Simulation summary

Within ωB97M-V//ωB97X-D3(BJ), the reactant complex of the gas-phase ligand exchange Si(CH3)3(N(CH3)2) + Zn(C2H5)2 → Si(CH2CH3)(CH3)3 + Zn(N(CH3)2)(C2H5) (calculated as a singlet) (remark: not checked against measurements) is found to have an enthalpy at 298 K relative to the separated reactants of -40.6 kJ/mol.

A Ga atom (with a share of the trapped electrons; neighbours O at 1.84, 1.86 and 1.91 Å; nearest metal Zn at 2.57 Å; 1.65 Å from the defect) at an O vacancy (charge 0; the missing O was bonded to 2 Ga and 1 Zn; nearest metals Zn at 1.6 Å, Ga at 1.6 Å, Ga at 1.6 Å, Ga at 3.1 Å and Ga at 3.3 Å) in In-Ga-Zn oxide (amorphous, 1:2:1 metal atomic ratio) was studied in r2SCAN (remark: such values missed their lab check; a learned potential made the glass), where its quadrupole coupling C_Q of ⁷¹Ga equals 17.1 MHz and its field-gradient asymmetry η equals 0.61.

Within r2SCAN-D4//ωB97X-D3(BJ), the gas-phase ion-pair formation e⁻ + AlMe(NMe2) → Al(NMe2)⁺ + CH3⁻ + e⁻ (remark: not checked against measurements) is found to have a thermochemical threshold energy at 0 K of 9.60 eV.

The recoil ejection of H from the surface of β-Si3N4(0001) with 6.0 Si-H and 6.0 NH per nm² (kick along the outward normal to the H atom, which has 1 H-Si bond to the surface and is outermost, 1.50 nm² cell at 0 K) was studied in r2SCAN molecular dynamics (remark: not checked against measurements; from the kinematics of one elastic head-on hit from behind, so not a sputtering threshold), where its minimum He ion energy to give the threshold recoil equals 6.57 eV, its minimum Ne ion energy to give the threshold recoil equals 23.3 eV, its minimum Ar ion energy to give the threshold recoil equals 44.0 eV, its minimum Kr ion energy to give the threshold recoil equals 89.8 eV, its minimum Xe ion energy to give the threshold recoil equals 140 eV and its minimum electron energy to give the threshold recoil equals 1.94 keV.

An ordered monolayer of the thiol C12H26S (R-SH → RS* + ½ H2, R = dodecyl) on bare Ag(111) (5.56 molecules per nm², 2 per cell) was studied in r2SCAN+rVV10 on rev-vdW-DF2 geometries (remark: this kind of calculation missed its lab check; without the metal adatoms that real thiolates bind; such changes were mostly too negative), where its change in work function on coating equals -0.85 eV.

Gd–Sc co-doped polar o-phase HfO2 (Pca2_1) with Gd on 3.12% and Sc on 3.12% of cation sites, compensated by vacancies on 1.56% of O sites (fully relaxed, one Hf30GdScO63 special quasirandom structure (SQS), single-domain, x_1 along the long axis and x_3 along P, with P referenced to fluorite) was studied in r2SCAN (remark: not checked against measurements), where its elastic constant C44 equals 90 GPa, its elastic constant C55 equals 83 GPa and its elastic constant C66 equals 122 GPa.

AlH2(N(CH3)2)* → AlH(N(CH3)2)* + H* on Mo(110) was studied in RPBE//rev-vdW-DF2 (remark: this method puts whole depositions too far uphill; a bond is so stretched that an adsorbate may be little more than its pieces), where its reaction energy (each species adsorbed separately) equals -0.20 eV.

Within ωB97M-V/SMD//B3LYP-D4, Ti–N bond cleavage in Ti(OH)3-NH2 (a cluster model of an oxidized titanium nitride surface) by HF2⁻ in aqueous solution (3 extra explicit H2O, [etchant] = 1 M, incoming ligand coordinates to the metal first) (remark: this method missed its lab check; includes the metal's uptake of water; the metal may hold too few waters) is found to have an electronic energy of the product complex relative to the separated reactants of -132.7 kJ/mol.

a stack of α-In2Se3-type Ga2Se3 (fourfold side down), α-In2Se3-type Ga2Se3 (fourfold side up) and α-In2Se3-type Ga2Se3 (fourfold side down) (bottom to top) in AbBcA BaCcB CaAbC stacking (stacking sequence read from the bottom up, capital letters denote anions) was studied in HSE06 on r2SCAN+rVV10 geometries (remark: not checked against measurements), where its calculated band gap equals 1.59 eV.

Within PBEsol on r2SCAN geometries, Ti on Al's site at the antiphase boundary on (110) in NiAl (space group Pm-3m) (with a shift of 1/2[1-11], after sliding sideways from the ideal structure) (remark: not checked against measurements) is found to have a segregation energy (on the site nearest the fault plane, negative if bound) of -0.098 eV.

Within ωB97M-V//r2SCAN+rVV10, SiHCl3 on hydroxylated anatase TiO2(001) with 4.7 terminal OH per nm² (intact molecule, surface coverage 0.78 nm^-2) (remark: not checked against measurements; distant slab atoms move, so it may depend on the cell's size; the real surface's reconstruction is left out) is found to have an adsorption energy (negative if bound) of -0.86 eV.

[CuBr(H2O)3] in aqueous solution (distorted tetrahedral, singlet) was studied in ωB97M-V/SMD//B3LYP-D4 with no outer waters, where its Wiberg bond order from Cu to Br equals 0.34 and its Wiberg bond order from Cu to water equals 0.08.

Cl on O's site in monoclinic ZrO2 (space group P21/c) (charge +2, spin 1/2, on the O site with 3 Zr at a mean 2.09 Å, about C1 symmetry, nucleus: Zr with 6 O at 2.02 to 2.33 Å and 1 Cl at 2.45 Å, 2.33 Å from the atom with the most spin) was studied in HSE06 (remark: this charge is never the stable one; the sign means little, as η is near 1), where its quadrupole coupling eQVzz/h of ⁹¹Zr equals 29.1 MHz and its field-gradient asymmetry η equals 0.95.

The reaction N-H* + SiMe3(NMe2) → N-SiMe3* + HNMe2 (SiMe3(NMe2) = (dimethylamino)trimethylsilane) on TiN(111) surface with 1 ML of NH at the lattice positions of the next N layer (0.93 nm² slab cell, gas phase at 10 Pa) was studied in transition-state theory on r2SCAN+rVV10 (remark: this method missed its lab check on sticking probabilities), where its Arrhenius activation energy of the reaction from the adsorbed state (250 °C) equals 2.60 eV, its log10 of the prefactor of the reaction from the adsorbed state in s⁻¹ (250 °C) equals 9.2, its log10 of the rate constant of the reaction from the adsorbed state in s⁻¹ (250 °C) equals -15.9, its log10 of the reverse rate constant in s⁻¹ (250 °C) equals -16.1 and its log10 of the reaction probability per collision (250 °C) equals -28.1.

Within harmonic transition-state theory on r2SCAN+rVV10//rev-vdW-DF2, the splitting of an adsorbed H2 molecule into 2 H adatoms on Pt(111) (remark: the same calculation in rev-vdW-DF2 missed its lab check on barriers; the path may rise further; probably too high; it probably has a faster way to split; only an estimate, as no saddle converged) is found to have a log10 of the forward rate constant in s⁻¹ (200 °C) of 12.1, a log10 of the forward rate constant in s⁻¹ (300 °C) of 12.1, a log10 of the forward rate constant in s⁻¹ (400 °C) of 12.1, a log10 of the backward rate constant in s⁻¹ (300 °C, per site at unit coverages) of 4.6 and a log10 of the reaction probability per collision from the gas (300 °C) of -0.1.

Within r2SCAN-D4//PBE0-D3(BJ), the gas-phase reaction Zn(acac)2(NCMe) → Zn(acac)2 + MeCN (NCMe: acetonitrile, acac: acetylacetonato) (remark: not checked against measurements; a ligand is only loosely held) is found to have a bond dissociation enthalpy at 298 K of 21.2 kJ/mol.

Within HSE06 ΔSCF on r2SCAN+rVV10 geometries, a Ru atom (in C7H9Ru; bonded to 5 C, and to 2 O of the surface) of the adsorbed product of the step O-H* + Ru(EtCp)(dmpd) → O-Ru(EtCp)* + Hdmpd (dmpd = 2,4-dimethylpentadienyl) on α-cristobalite SiO2(101) with 4.9 single silanols per nm² (coverage 0.61 per nm²) (remark: not checked against measurements; the product may have lower forms; less sure for a transition metal in a compound) is found to have a core-level Ru 3d5/2 binding-energy shift (relative to Ru bonded to 10 C in gaseous Ru(EtCp)(dmpd)) of 0.65 eV.

Within r2SCAN-D4/SMD//B3LYP-D4, the aqueous reaction HF + Zr(OH)3(OSi(OH)3) → SiF(OH)3 + Zr(OH)4 (undissociated molecules at 1 mol/L in pure water, no explicit solvent) (remark: checked against only a few measurements; the continuum hydrates HF too weakly) is found to have a Gibbs energy of reaction at 25 °C of -25.3 kJ/mol.

Within rev-vdW-DF2 on r2SCAN+rVV10 geometries, single Mo atom on freestanding monolayer 1H-MoSe2 with an O_Se substitutional defect in the upper face (remark: not checked against measurements; assumes that the spin changes freely) is found to have a barrier to pass through the sheet from its deepest site of 2.09 eV.

Within HSE06 on r2SCAN+rVV10 geometries, ZrO2 in the tetragonal P42/nmc phase with 3.12% yttrium and 3.12% niobium substitution on the cation sublattice (0 GPa, Zr30YNbO64 quasirandom supercell, single configuration) (remark: the same calculation in r2SCAN+rVV10 missed its lab check) is found to have an energy relative to the polar Pca21 phase of 24.5 meV per formula unit.

the splitting of CH3NC(CH2)N* into CH2CN* and CH3N* on the RuAl(100) surface with aluminum as the outermost layer was studied in harmonic transition-state theory on optB88-vdW//rev-vdW-DF2 (remark: the same calculation in rev-vdW-DF2 missed its lab check on barriers), where its log10 of the forward rate constant in s⁻¹ (200 °C) equals 1.0, its log10 of the forward rate constant in s⁻¹ (300 °C) equals 3.2, its log10 of the forward rate constant in s⁻¹ (400 °C) equals 4.8 and its log10 of the backward rate constant in s⁻¹ (300 °C, per site at unit coverages) equals 9.2.

Within ωB97M-V/C-PCM//B3LYP-D4, the aqueous cleavage of the Si-O bond of Si(OH)2-O in the ring Si(OH)2O(SiH2O)4 (a cluster model of SiO2) by HF2⁻ (associative pathway, 3 additional explicit waters, etchant concentration 1 mol/L) (remark: this method missed its lab check) is found to have a Gibbs energy of the reactant complex relative to the separated reactants (25 °C) of 2.3 kJ/mol, a Gibbs energy of the first transition state relative to the separated reactants (Si-F forms, 25 °C) of 36.8 kJ/mol, a Gibbs energy of the first intermediate relative to the separated reactants (adduct, 25 °C) of 16.7 kJ/mol, a Gibbs energy of the second transition state relative to the separated reactants (2 H transfers, 25 °C) of 49.1 kJ/mol, a Gibbs energy of the second intermediate relative to the separated reactants (adduct, 25 °C) of 32.3 kJ/mol and a Gibbs energy of the third transition state relative to the separated reactants (Si-O breaks, 25 °C) of 36.9 kJ/mol.

Within r2SCAN-D4//ωB97X-D3(BJ), the gas-phase ion-pair formation e⁻ + SnH3(NHMe) → SnH3⁻ + NHMe⁺ (rearranged) + e⁻ (remark: not checked against measurements) is found to have a thermochemical threshold energy at 0 K of 6.89 eV.

Within CCSD(T)//ωB97X-D3(BJ), the gas-phase dissociation GeMe2Cl → GeMeCl + CH3 (remark: not checked against measurements) is found to have a bond dissociation energy at 0 K of 1.70 eV.

A Ta(Al) center in wurtzite AlN (ground-state configuration in each charge state) was studied in DD-r2SCAN (remark: not checked against measurements), where its relaxation volume (charge +1, Fermi level at the valence band top) equals 6.4 Å³, its relaxation volume (charge +1, Fermi level at the conduction band bottom) equals 13.4 Å³, its slope of the formation energy with tensile biaxial strain in the (001) plane (charge +1, Fermi level at the valence band top) equals -113 meV/%, its slope of the formation energy with tensile strain under uniaxial stress along [100] (charge +1, Fermi level at the valence band top, minimum over orientations) equals -61 meV/% and its slope of the formation energy with tensile strain under uniaxial stress along [100] (charge +1, Fermi level at the valence band top, maximum over orientations) equals -30 meV/%.

A Ga atom (neighbours O at 1.81, 1.84 and 1.92 Å; H at 1.63 Å; nearest metal Zn at 2.95 Å; 1.63 Å from the defect) at an O vacancy holding one H (charge +1; as H on metal; the missing O was bonded to 2 Ga and 1 Zn; nearest metals Zn at 2.0 Å, Ga at 2.5 Å, Ga at 3.3 Å, In at 3.6 Å and In at 3.7 Å) in amorphous InGaZnO4 of low density (4.75 g/cm³) was studied in HSE06 ΔSCF on r2SCAN geometries (remark: not checked against measurements; a learned potential made the glass; includes a lasting rearrangement of the glass; without the cell's charged background, about 0.2 eV higher per unit of positive charge), where its core-level Ga 2p binding-energy shift (relative to its element's mean in the defect-free film) equals 0.49 eV.

the aqueous equilibrium [Ce(H2O)9]⁴⁺ + C4H4O6²⁻ ⇌ [Ce(C4H4O6)(H2O)6]²⁺ + 3 H2O (ligand, in any protonation state: L-tartrate) was studied in PBE0-D3(BJ)/SMD//B3LYP-D4 with no outer waters (remark: the same calculation in ωB97M-V/SMD missed its lab check; the method's mean absolute error on like measurements is 8.8 log units), where its log10 of the binding constant at 25 °C equals 27.2.

Within DD-RSH-CAM, a Si(In) center in c-In2O3 (site 8a, first coordination shell 6 × O, average site–O distance 2.18 Å) (remark: a further charge may be stable; this method missed its lab check) is found to have a highest stable charge of 1 e and a lowest stable charge of 0.00 e.

Within r2SCAN+rVV10, MoO2Cl2 adsorbed on a full inhibitor layer of butylphosphonic acid (bound by BuPO3H2 + H* → PC4H10O3* + H2; 5.1 per nm²), less one molecule per cell, on Si(100)-(2×1):H with one H per dimer atom (1.18 nm² of surface per supercell) is found to have a shortest distance from the molecule's Mo to an inhibitor's O of 2.16 Å and a height of the precursor's Mo above the undisturbed layer's top heavy atom of -1.9 Å.

An Ag(i) center in 4H-SiC (spin-polarized, total moment 1 μB at charge state 0 and 0 μB at charge state -1, not the lowest-energy structure but a metastable one at charge state -1) was studied in HSE06 (remark: one charge is never the lowest (negative U); such values missed their lab check), where its emission width at 0 K (hole capture at charge -1) equals 0.38 eV.

The initial uptake of MoO2Cl2 after the inhibitor (dimethylamino)trimethylsilane (100 Pa; a full layer wherever it stays) on Si(110), with one H on each top Si atom versus amorphous HfO2 with 6.7 OH per nm² (precursor pressure of 10 Pa) was studied in transition-state theory on optB88-vdW//r2SCAN+rVV10 (no better than guessing on published processes) (remark: r2SCAN+rVV10 missed its lab check on sticking probabilities; first steps on ideal surfaces, not a film's selectivity; one patch of a glass that a learned potential made; the limits are for a further step that takes 1 s or no time; this approach missed its lab check on selectivity), where its lower limit of log10 of the uptake rate on H-terminated Si(110) over that on HfO2 (250 °C) equals -8.3 and its upper limit of log10 of the uptake rate on H-terminated Si(110) over that on HfO2 (250 °C) equals -6.7.

the gas-phase dissociative electron attachment e⁻ + NiCl2(thf) → NiCl2⁻ + THF (thf: tetrahydrofuran) was studied in r2SCAN-D4//ωB97X-D3(BJ) (remark: not checked against measurements), where its thermochemical threshold energy at 0 K equals -1.65 eV.